DFT results

Calculations on the Ni-P pair (Ni on Cu's site and P on Cu's site) in Cu (Fm-3m, No. 225) (supercell size: 108 sites) with PBEsol on rescaled r²SCAN geometries (remark: the same calculation in r2SCAN missed its lab check on indium's pairs in Cu and Ag) yield a binding energy (of the most stable configuration found, positive if they attract) of 0.147 eV. Calculations on the reaction Ge2H6(g) → GeH3* + GeH3* (dissociative adsorption; the two halves go to facing atoms of two dimer rows) at whichever two nearby dimer atoms give the lowest path (bare Si and bare Si) on bare Si(001)-(2×1) surface, biaxial strain +1.5% (A = 2.44 nm² per surface cell) with rev-vdW-DF2//r²SCAN+rVV10 (remark: r2SCAN+rVV10 missed its lab check on barriers; a barrierless path may exist; a spin crossing wasn't calculated; the path was followed in a higher electronic state) yield an activation barrier (from the adsorbed state) of 0.64 eV. Calculations on sodium diffusing by the vacancy mechanism in RhAl (Pm-3m, No. 221) (substitutional on the Al site, paired with V_Al) with RPBE on r²SCAN geometries (remark: not checked against measurements) yield a solute-vacancy binding energy (positive if they attract) of -0.17 eV. Calculations on the reaction Mg(acnac)2* → Mg vacancy + Mg(acnac)2(g) (acnac = 4-iminopent-2-en-2-olate) at a top Mg atom (originally bonded to 5 Cl) on MgCl₂(10-14) (surface area of 1.56 nm² per cell) with rev-vdW-DF2//r²SCAN+rVV10 (remark: not checked against measurements) yield a desorption energy of the etch product of 2.28 eV. Calculations on an O atom (bonded to 2 In and 2 Zn; 2.95 Å from the defect) at an O vacancy (charge +2; the missing O was bonded to 3 In and 1 Zn; nearest metals In at 2.2 Å, In at 2.4 Å, Zn at 2.7 Å, In at 2.7 Å and Zn at 2.9 Å) in amorphous oxide with a metal composition of In:Ga:Zn = 3:1:1 with r²SCAN (remark: not checked against measurements; a learned potential made the glass; without the cell's charged background, about 0.2 eV higher per unit of positive charge; with the core hole its sign may differ) yield an initial-state O 1s binding-energy shift (relative to its element's mean in the defect-free film) of 0.06 eV and an initial-state O 1s binding-energy shift (relative to the same atom without the defect) of 0.14 eV. With ωB97M-V/SMD//B3LYP-D4, we obtain for the first intermediate in the aqueous cleavage of the Si-C bond of SiF3-C6H5 (a cluster model of a low-k film, as made or after a plasma) by HF2⁻ (3 further explicit waters, etchant at 1 mol/L, associative path; at this point: adduct) a Si-C Wiberg bond order (bond to the leaving group) of 0.73, an intrinsic atomic orbital charge on the central Si of 1.95 e and an intrinsic atomic orbital charge on the leaving C of -0.45 e. Calculations on a Ga vacancy near the GaN(0001)/HfO₂ interface (3.5 Å into GaN from interface 1, Ga-polarity (0001) face of GaN touching HfO₂, 4 bonds to N) with HISS (remark: one site in one model; the defect moves or rebonds away from this site; includes a wider rearrangement of the stack; not converged with the cell's size; an unsure charge correction; the same calculation in HSE06 missed its lab check) yield an effective correlation energy U (charge +3) of 1.00 eV. Calculations on the aqueous cleavage of the Si-Si bond of SiH(OSiH3)2-SiH3 (a cluster model of silicon's native oxide) by OH⁻ with N(CH3)4⁺ (with 3 extra water molecules treated explicitly, 1 mol L⁻¹ preassembled etchant, via an associative pathway) with ωB97M-V/SMD//B3LYP-D4 (remark: this method missed its lab check) yield an electronic energy of the product complex relative to the separated reactants of -206.1 kJ/mol. Calculations on the etch step (*O)SiF3 + Cl(g) → *O• + SiClF3(g) (Cl• breaking the last Si-O back bond, from the Si side; once the site has reacted with 1 HF) on amorphous SiO₂ with 4.1 F/nm² (initial Si site coordination: 3 F at 1.56/1.56/1.57 Å + 1 O at 1.60 Å, A_cell = 1.45 nm²) with transition-state theory on r²SCAN+rVV10 (remark: this method missed its lab check on barriers; one patch of a glass that a learned potential made; one site of one small amorphous model; semilocal DFT tends to lower or remove radicals' barriers; the products lie above the transition state; the surface is metastable, as it has a lower form) yield a log10 of the rate constant of crossing the barrier in s⁻¹ (from the adsorbed state, 25 °C) of -5.5, a log10 of the rate constant of crossing the barrier in s⁻¹ (from the adsorbed state, 250 °C) of 2.0 and a log10 of the rate constant of crossing the barrier in s⁻¹ (from the adsorbed state, 600 °C) of 6.0. Calculations on Mg_Si-Si_C in 4H-SiC (P6₃mc, No. 186) (carbon and silicon sites both quasi-cubic, net magnetic moments of 1 and 0 μB for charge states +1 and 0 respectively, charge state +1 in a metastable configuration) with HSE06 (remark: one charge is never the lowest (negative U); from an extrapolated curve; such barriers missed their lab check, and real ones can be far lower) yield a classical capture barrier from the configuration-coordinate curves (hole capture at charge 0) of 0.08 eV. Calculations on CNH₂* → NH₂* + C* on Si/Ti-terminated Ti₅Si₃(0001) with harmonic transition-state theory on RPBE//rev-vdW-DF2 (remark: the program warned about an electronic state; a lower path, on which other bonds change too, may exist) yield a log10 of the forward rate constant in s⁻¹ (200 °C) of 1.5, a log10 of the forward rate constant in s⁻¹ (300 °C) of 3.6 and a log10 of the forward rate constant in s⁻¹ (400 °C) of 5.1. With rev-vdW-DF2 on r²SCAN+rVV10 geometries, we obtain for one Si atom on free-standing monolayer h-BN with a single B vacancy (remark: barely checked against measurements) a binding energy (at its deepest site, against the free atom, positive if bound) of 11.64 eV and an energy relative to an adatom on the pristine sheet (at its deepest site) of -10.86 eV. With rev-vdW-DF2 on r²SCAN+rVV10 geometries, we obtain for the reaction Si-O + HBr → Si-Br + H-O of one molecule with one Si-O bond in SiO₂ glass with six Si atoms per OH group (represented by Si₃₆O₇₅H₆) (one scissile bond of 1.63 Å selected for a low-lying transition state, with 4 O around the target Si and 2 Si around the leaving O, whose other bond is at 136° to it) (remark: not checked against measurements; the glass is a bond-switching model) an energy of the molecule beside the bond before it reacts (relative to the free gas and the empty glass) of -0.15 eV. With LAK on r²SCAN geometries, we obtain for an O atom (bonded to 3 Ga; 2.89 Å from the defect) at interstitial H (charge -1; as a hydroxyl; nearest metals Ga at 2.4 Å, Ga at 2.4 Å, Ga at 2.9 Å, Ga at 3.3 Å and Ga at 3.4 Å) in amorphous-phase Ga₂O₃ (remark: such values missed their lab check; a learned potential made the glass; metals trap two of the electrons; includes a lasting rearrangement of the glass) a quadrupole coupling C_Q of ¹⁷O of 4.12 MHz. With r²SCAN on HSE06 geometries, we obtain for an Au_Al center in wurtzite AlN (P6₃mc, No. 186) (charge 0, spin 1, about C1 symmetry, nucleus: N with 3 Al at 1.87 to 1.88 Å and 1 Au at 2.17 Å, 2.17 Å from the atom with the most spin) a quadrupole coupling eQVzz/h of ¹⁴N of 3.71 MHz and a net spin on the atom (in its Voronoi cell) of 0.354 electrons. Calculations on the vapor-phase abstraction reaction of Sn(CH₃)₄ with bromine atoms producing Sn(CH₂)(CH₃)₃ and HBr with ωB97X-D3(BJ) yield a reaction entropy at 298 K and 1 bar of 57.9 J/(mol K) and a zero-point contribution to the reaction enthalpy of -20.3 kJ/mol. Calculations on an O atom (bonded to 3 In and 1 Zn; 2.53 Å from the defect) at an O vacancy (charge 0; the missing O was bonded to 3 In and 1 Zn; nearest metals Zn at 1.7 Å, In at 2.0 Å, In at 2.2 Å, In at 2.8 Å and Zn at 3.0 Å) in amorphous oxide with a metal composition of In:Ga:Zn = 5:1:3 with r²SCAN (remark: such values missed their lab check; a learned potential made the glass; it may ionize in a larger cell) yield a quadrupole coupling C_Q of ¹⁷O of -2.65 MHz and a field-gradient asymmetry η of 0.71. Calculations on a Zn atom (bonded to 3 O; to 4 O without the defect; 1.82 Å from the defect) at an O vacancy (charge 0; the missing O was bonded to 3 In and 1 Zn; nearest metals In at 1.6 Å, Zn at 1.8 Å, In at 2.0 Å, In at 2.9 Å and In at 3.7 Å) in a-InZnO (In:Zn = 2:1) with HSE06 on r²SCAN geometries (remark: such values missed their lab check; a learned potential made the glass; includes a lasting rearrangement of the glass) yield a quadrupole coupling C_Q of ⁶⁷Zn of 30.3 MHz. Calculations on one Kr atom in amorphous SnO2 with rev-vdW-DF2 on r²SCAN+rVV10 geometries (remark: not checked against measurements; a learned potential made the glass) yield a solution energy at the lowest site (from the free gas, negative if bound, median over 5 cells) of 2.59 eV. Calculations on a free-standing 1.56 nm diameter [001] nanowire of ZrSi2 (Cmcm) (42 atoms per repeat, as Zr14Si28) with r²SCAN (remark: not checked against measurements; partly reconstructed from the ideal cut) yield an excess energy over the bulk crystal (0 K) of 0.478 eV/atom and an excess energy per nominal surface area (0 K) of 1.79 J/m². Calculations on an O atom (bonded to 2 Si at 1.63 Å with an angle of 139°; 2.1 Å from the defect's centre; 4.7 Å into the amorphous SiO2 from the interface at the N face (000-1) of GaN) at an O vacancy (charge 0; 4.1 Å into the amorphous SiO2 from the interface at the N face (000-1) of GaN) in a stack of GaN/SiO₂ heterostructure formed on the polar surfaces of GaN with PBEsol ΔSCF on HSE06 geometries (remark: atoms' shifts narrowly missed their lab check; one small model of the interface) yield a core-level O 1s binding-energy shift (relative to the same atom without the defect) of -0.17 eV, an initial-state part of the O 1s shift (relative to the same atom without the defect) of 0.09 eV and a final-state (screening) part of the O 1s shift (relative to the same atom without the defect) of -0.26 eV. With r²SCAN, we obtain for an H atom (neighbours Zn at 1.68 Å (which has 3 O), In at 1.91 Å (5 O); nearest O at 2.59 and 2.82 Å) at an O vacancy holding one H (charge -1; as H on metal; the missing O was bonded to 2 In and 2 Zn; nearest metals Zn at 1.9 Å, In at 2.1 Å, Zn at 2.7 Å, In at 3.0 Å and Ga at 3.2 Å) in amorphous oxide with a metal composition of In:Ga:Zn = 1:1:2 (remark: such values missed their lab check, which had only other elements; a learned potential made the glass; metals trap two of the electrons, and in HSE06 such forms are almost never as stable as charge +1) a quadrupole coupling C_Q of ²H of 0.057 MHz and a field-gradient asymmetry η of 0.42. Calculations on wurtzite ZnO with S on 8.33% of the anion sites (stress-free, Zn48O44S4 cell) with LDA (remark: the same calculation in r2SCAN+rVV10 missed its lab check) yield an optical permittivity perpendicular to c of 5.15 and an optical permittivity along c of 5.32. Calculations on an O atom (neighbours Ga at 1.86 Å (which has 4 O), In at 2.23 Å (5 O), In at 2.26 Å (6 O), In at 2.59 Å (6 O); 2.4 Å from the defect) at an O vacancy (charge +2; the missing O was bonded to 3 In and 1 Ga; nearest metals In at 1.9 Å, In at 2.2 Å, Ga at 2.4 Å, In at 2.6 Å and In at 3.3 Å) in a-InGaO (In:Ga = 3:1) with r²SCAN with half a core hole (remark: such values missed their lab check; a learned potential made the glass) yield a shift of the onset of the O K-edge absorption (relative to the same atom without the defect) of -0.53 eV and a shift of the centroid of the O K-edge absorption (relative to the same atom without the defect) of -0.81 eV. With DD-RSH-CAM, we obtain for a H_F center in beta-YF₃ (site 8d, coordination Y ×3, F ×8, d_avg = 2.55 Å) (remark: the carriers may be the host's own; a charge may not be stable; the host's gap may be too wide) a transition level above valence band (0/-2) of 11.94 eV, a transition level below conduction band (0/-2) of 1.58 eV, a transition level above valence band (-2/-3) of 12.00 eV, a transition level below conduction band (-2/-3) of 1.51 eV, a transition level above valence band (-3/-4) of 12.44 eV and a transition level below conduction band (-3/-4) of 1.08 eV. Calculations on a slab model of the monoclinic ZrO₂ (111) surface (P21/c, free-standing, 6 cation layers) (Zr-site La doping in the second metal layer, 2 La and 1 vacant O site per 49 Å² of film, uncapped) with one-shot HSE06 on r²SCAN+rVV10 orbitals and geometries (remark: not checked against measurements) yield a solution energy (taking up hexagonal La2O3 and giving off monoclinic ZrO2) of 0.039 eV per La. Calculations on the gas-phase dissociative electron attachment e⁻ + Mg(OH)(hfac) → Mg(OH)⁻ + hfac (hfac: hexafluoroacetylacetonato) with B2GP-PLYP-D3(BJ)//ωB97X-D3(BJ) (remark: not checked against measurements) yield a thermochemical threshold energy at 0 K of 4.48 eV. Calculations on a surface Zr atom (bonded to 6 O, and to O of the adsorbate; 1.1 Å below the adsorbate-free surface's top heavy atom) beside the adsorbed product of the step O-Hf(C5H5)(NMe2)2* + H2O → O-Hf(C5H5)(NMe2)(OH)* + HNMe2 (earlier: HfCp(NMe2)3 binds at O-H and loses NMe2 as HNMe2) on OH-terminated m-ZrO₂(001) (7.5 bridging OH nm⁻²) (adsorbate coverage of 0.93 per nm²) with r²SCAN on r²SCAN+rVV10 geometries (remark: the product may have lower forms) yield a Bader charge of Zr (ground state) of 2.65 e. Calculations on the reaction Ir(MeCp)(cod)* → Ir(cyclo[CCH2CH2CHCHCH2CH2CH])(MeCp)* + H* on Ir(111) precovered with 5.0 O per nm² (1.61 nm² cell, cod: 1,5-cyclooctadiene) with rev-vdW-DF2 (remark: this method missed its lab check on clean surfaces' barriers) yield an activation barrier from the adsorbed reactant of 0.93 eV. Calculations on the reaction H2O* → OH* + H* on Ru(0001) precovered with 0.6 cymene per nm² (1.59 nm² cell, cymene: p-cymene) with rev-vdW-DF2 (remark: not checked against measurements) yield a reaction energy (each species adsorbed separately) of -0.47 eV. With PBEsol, we obtain for (Li, Al)-codoped ZnO in the rocksalt structure (16.7% and 16.7% of cation sites, respectively) (fully relaxed Zn₃₂Li₈Al₈O₄₈ supercell, one special quasi-random structure) (remark: not checked against measurements) a lattice constant a of 4.192 Å. With HSE06, we obtain for 2 H added to a regular Si-Si bond near the interface of SiO₂ on Si-strained Si₀.₅Ge₀.₅(001) (Si₀.₅Ge₀.₅ side of interface 1, d = 1.6 Å) (remark: one site in one model; one charge is only metastable; the passivant doesn't stay bonded at the defect; the defect moves or rebonds away from this site; its rebonding leaves an atom further out short of a bond; its depth differs with its charge; this method missed its lab check) a transition level above valence band of Si0.5Ge0.5 (+2/+1) of -0.45 eV.